Calculated properties

crystal	symmetry	method	refractive index at long wavelengths	electronic permittivity	refractive index at 589 nm	birefringence at long wavelengths	birefringence at 589 nm	Abbe number
KPbMnCl5	C2/c	r2SCAN+U+rVV10 shifted to the HSE06 gap	1.77	3.13	1.81	0.024	0.025	26